Compound	Space group	Case	Functional	Remark	Result
TaTiW₂	Pmma	(4,4) superlattice	GGA-PBEsol	-	reflectance R at λ = 589 nm 51.35 %; index of refraction at 589 nm 2.830; imaginary refractive index (589 nm) 2.932; index of refraction at 193 nm 1.103; imaginary refractive index (193 nm) 3.115
LaCePt₈	P4/mmm	(1,1) superlattice	GGA-PBEsol	-	reflectance R at λ = 589 nm 59.88 %; imaginary refractive index (589 nm) 3.848; index of refraction at 193 nm 1.368; imaginary refractive index (193 nm) 2.057
Mo2RhNi	Pmmn	-	rSCAN	-	reflectance R at λ = 589 nm 61.94 %; index of refraction at 589 nm 4.314; imaginary refractive index (589 nm) 4.136; index of refraction at 193 nm 1.011; imaginary refractive index (193 nm) 2.738
ordered Hf₀.₅Zr₀.₅SnS₄	P2₁/m	(2,2) superlattice	rev-vdW-DF2	-	reflectance R at λ = 589 nm 33.64 %; index of refraction at 589 nm 3.406; imaginary refractive index (589 nm) 1.057; index of refraction at 193 nm 2.029; imaginary refractive index (193 nm) 2.495
Th₂CuAgAsPO₂	Pm	(2,2) superlattice	r2SCAN meta-GGA	-	reflectance R at λ = 589 nm 43.68 %; index of refraction at 589 nm 4.588; imaginary refractive index (589 nm) 1.167; index of refraction at 193 nm 2.118; imaginary refractive index (193 nm) 1.621
ordered Cd₀.₅Hg₀.₅SnSe	Pmma	(2,2) superlattice	SCAN	-	reflectance R at λ = 589 nm 53.68 %; imaginary refractive index (589 nm) 3.086; index of refraction at 193 nm 0.764; imaginary refractive index (193 nm) 1.577
CuAl2-type Ta₂Ni	-	-	GGA-PBEsol	-	reflectance R at λ = 589 nm 61.06 %; index of refraction at 589 nm 3.312; index of refraction at 193 nm 1.469
ordered MgSn₀.₅Ge₀.₅O₃	Amm2	(2,2) superlattice	HSE06 hybrid DFT	-	reflectance R at λ = 589 nm 9.195 %; index of refraction at 589 nm 1.870; imaginary refractive index (589 nm) 0.000; index of refraction at 193 nm 2.096; imaginary refractive index (193 nm) 0.256
TaPd₂Ni	I4/mmm	-	GGA-PBEsol	-	reflectance R at λ = 589 nm 57.32 %; index of refraction at 589 nm 4.963; imaginary refractive index (589 nm) 3.310; index of refraction at 193 nm 1.299; imaginary refractive index (193 nm) 2.373
AgCu2InBi2	P-4m2	-	r2SCAN meta-GGA	-	reflectance R at λ = 589 nm 72.35 %; index of refraction at 589 nm 2.037; imaginary refractive index (589 nm) 4.499; index of refraction at 193 nm 0.821; imaginary refractive index (193 nm) 1.880
BaAu₂AlGa	Pmm2	(1,1) superlattice	GGA-PBEsol	doubtful: two programs disagree under PBEsol	reflectance R at λ = 589 nm 69.37 %; index of refraction at 589 nm 2.030; imaginary refractive index (193 nm) 1.725
LaRuIrAsSi	P4mm	(1,1) superlattice	GGA-PBEsol	-	reflectance R at λ = 589 nm 46.71 %; index of refraction at 589 nm 3.641; imaginary refractive index (589 nm) 2.407; index of refraction at 193 nm 2.157; imaginary refractive index (193 nm) 2.187
ordered Ba₀.₅Sr₀.₅Mg₀.₅Zn₀.₅Si	Pmm2	(1,1) superlattice	GGA-PBEsol	-	reflectance R at λ = 589 nm 54.85 %; imaginary refractive index (589 nm) 3.175; index of refraction at 193 nm 0.675; imaginary refractive index (193 nm) 1.775
CrMoAs₄	P-6m2	(1,1) superlattice	r2SCAN meta-GGA	-	reflectance R at λ = 589 nm 45.65 %; index of refraction at 589 nm 4.376; imaginary refractive index (589 nm) 1.817; index of refraction at 193 nm 1.363; imaginary refractive index (193 nm) 2.425